{"compound": "ordered Rb₀.₅Na₀.₅BO₂", "space_group": "No. 155", "method": "DFT-r2SCAN", "energy of formation [eV/atom]": -2.4}
{"compound": "ZrTcP", "space_group": "P-62m", "system": "(11-21) surface", "method": "PET-MAD", "adsorption energy of whole N2 by a learned potential, which relaxed the structures [eV]": -1.17}
{"compound": "SnCO₃", "space_group": "No. 167", "method": "DFT-r2SCAN", "volume [Å³/atom]": 14}
{"compound": "Ru₅Ir₃B₄(0001) surface", "space_group": "No. 187", "method": "RPBE", "adsorption energy of N by RPBE [eV]": -0.24, "adsorption energy of O by RPBE [eV]": 0.58, "adsorption energy of N less that of O by RPBE [eV]": -0.82}
{"compound": "FrSbO₃", "space_group": "No. 163", "method": "HSE06+D3", "net moment [μB/atom]": 0.0}
{"compound": "BeInF₃", "space_group": "No. 62", "system": "compare: mixture", "method": "PBEsol against the same mixture", "energy in PBEsol above the mixture of its competing phases [meV per atom]": 15}
{"compound": "Dy₂Ir₃Ge₅", "space_group": "No. 72", "method": "DFT-r2SCAN", "volume [Å³/atom]": 18}
{"compound": "SrRh₂Ge₂", "space_group": "No. 139", "method": "DFT-PBE", "calculated band gap [eV]": 0.0}